{"formula": "Ni3Si5Sm2", "sg": "Ibam, #72", "xc": "r2SCAN", "mean Bader basin volume (Sm) [Å³]": 16.9, "mean Bader basin volume (Ni) [Å³]": 14.2, "mean Bader basin volume (Si) [Å³]": 15.3}
{"formula": "HPPaRu", "sg": "P4/nmm, #129", "xc": "r2SCAN", "mean Bader basin volume (Pa) [Å³]": 18.6, "mean Bader basin volume (Ru) [Å³]": 14.8, "mean Bader basin volume (P) [Å³]": 15.9, "mean Bader basin volume (H) [Å³]": 5.6}
{"formula": "VRhAu", "sg": "Cmcm", "xc": "r2SCAN", "mean Bader basin volume (V) [Å³]": 9.6, "mean Bader basin volume (Rh) [Å³]": 16.9, "mean Bader basin volume (Au) [Å³]": 18.5}
{"formula": "ReV4", "sg": "R-3m, #166", "xc": "r2SCAN", "mean Bader basin volume (V) [Å³]": 11.3, "mean Bader basin volume (Re) [Å³]": 21.9}
{"formula": "niobium diantimonide", "sg": "I4/mcm, #140", "xc": "r2SCAN", "mean Bader basin volume (Nb) [Å³]": 16.0, "mean Bader basin volume (Sb) [Å³]": 25.3}
{"formula": "Ga9HfZr2", "sg": "P4/mmm, #123", "xc": "r2SCAN", "mean Bader basin volume (Hf) [Å³]": 14.9, "mean Bader basin volume (Zr) [Å³]": 14.8, "mean Bader basin volume (Ga) [Å³]": 17.7}
{"formula": "Ba3Ga2Se6", "sg": "C2/c", "xc": "r2SCAN+rVV10", "mean Bader basin volume (Ba) [Å³]": 28.2, "mean Bader basin volume (Ga) [Å³]": 13.8, "mean Bader basin volume (Se) [Å³]": 36.3}
{"formula": "AlBa8Sn2", "sg": "C2/m, #12", "xc": "r2SCAN", "mean Bader basin volume (Ba) [Å³]": 39.5, "mean Bader basin volume (Al) [Å³]": 67.2, "mean Bader basin volume (Sn) [Å³]": 64.2}
{"formula": "kermesite (antimony oxysulfide)", "xc": "r2SCAN+rVV10", "mean Bader basin volume (Sb) [Å³]": 21.3, "mean Bader basin volume (O) [Å³]": 13.8, "mean Bader basin volume (S) [Å³]": 27.4}
{"formula": "I7In3U", "sg": "P1, #1", "xc": "r2SCAN+U", "mean Bader basin volume (In) [Å³]": 33.1, "mean Bader basin volume (U) [Å³]": 22.6, "mean Bader basin volume (I) [Å³]": 48.5}
{"formula": "C22H36CuN6O12", "sg": "P-1, #2", "xc": "r2SCAN+rVV10", "mean Bader basin volume (N) [Å³]": 11.9, "mean Bader basin volume (H) [Å³]": 5.1, "mean Bader basin volume (Cu) [Å³]": 10.1, "mean Bader basin volume (C) [Å³]": 7.5, "mean Bader basin volume (O) [Å³]": 16.8}
{"formula": "NbPt5Ti6", "sg": "P2/m, #10", "xc": "r2SCAN", "mean Bader basin volume (Ti) [Å³]": 9.9, "mean Bader basin volume (Nb) [Å³]": 17.9, "mean Bader basin volume (Pt) [Å³]": 22.5}
{"formula": "As14Ba3", "sg": "P2_1/c, #14", "xc": "r2SCAN+rVV10", "mean Bader basin volume (Ba) [Å³]": 28.5, "mean Bader basin volume (As) [Å³]": 27.7}
{"formula": "Hf2Rh2Zr3", "sg": "C2/m, #12", "xc": "r2SCAN", "mean Bader basin volume (Hf) [Å³]": 19.7, "mean Bader basin volume (Zr) [Å³]": 17.8, "mean Bader basin volume (Rh) [Å³]": 25.1}
{"formula": "F10Sr4Yb", "sg": "I4/mmm, #139", "xc": "r2SCAN", "mean Bader basin volume (Sr) [Å³]": 16.2, "mean Bader basin volume (Yb) [Å³]": 15.2, "mean Bader basin volume (F) [Å³]": 15.5}
{"formula": "Cu2La2Zn", "sg": "Cmmm, #65", "xc": "r2SCAN", "mean Bader basin volume (La) [Å³]": 24.1, "mean Bader basin volume (Cu) [Å³]": 19.9, "mean Bader basin volume (Zn) [Å³]": 26.4}
{"formula": "Ca4SrZn2", "sg": "P2_1/m, #11", "xc": "r2SCAN", "mean Bader basin volume (Sr) [Å³]": 27.7, "mean Bader basin volume (Ca) [Å³]": 23.1, "mean Bader basin volume (Zn) [Å³]": 61.3}
{"formula": "Ba3Pd3Zn8", "sg": "Immm, #71", "xc": "r2SCAN", "mean Bader basin volume (Ba) [Å³]": 27.9, "mean Bader basin volume (Pd) [Å³]": 22.7, "mean Bader basin volume (Zn) [Å³]": 19.6}
{"formula": "ordered Ba0.5Sr0.375Ca0.125", "sg": "C2/m, #12", "xc": "r2SCAN", "mean Bader basin volume (Ba) [Å³]": 57.0, "mean Bader basin volume (Sr) [Å³]": 58.8, "mean Bader basin volume (Ca) [Å³]": 77.9}
{"formula": "Ni7P3", "sg": "R-3, #148", "xc": "r2SCAN", "mean Bader basin volume (Ni) [Å³]": 10.4, "mean Bader basin volume (P) [Å³]": 12.9}
{"formula": "Ba2CuMoO6", "sg": "I4/mmm, #139", "xc": "r2SCAN+U", "mean Bader basin volume (Ba) [Å³]": 21.2, "mean Bader basin volume (Cu) [Å³]": 9.2, "mean Bader basin volume (Mo) [Å³]": 8.2, "mean Bader basin volume (O) [Å³]": 12.3}
{"formula": "CaInPd", "sg": "Pnma, #62", "xc": "r2SCAN", "mean Bader basin volume (Ca) [Å³]": 14.4, "mean Bader basin volume (Pd) [Å³]": 28.3, "mean Bader basin volume (In) [Å³]": 25.2}
{"formula": "AlGe2Ru3Sc3", "sg": "P-62m, #189", "xc": "r2SCAN", "mean Bader basin volume (Sc) [Å³]": 10.2, "mean Bader basin volume (Ru) [Å³]": 22.5, "mean Bader basin volume (Al) [Å³]": 6.3, "mean Bader basin volume (Ge) [Å³]": 19.9}
{"formula": "Br6GdK3", "sg": "C2, #5", "xc": "r2SCAN+rVV10", "mean Bader basin volume (K) [Å³]": 21.9, "mean Bader basin volume (Gd) [Å³]": 17.1, "mean Bader basin volume (Br) [Å³]": 44.5}